At the PBE+U level, tetragonal Ca$_2$NiO$_3$F (P4/nmm) shows an a-axis lattice constant of 3.725 Å and a c-axis length of 12.48 Å.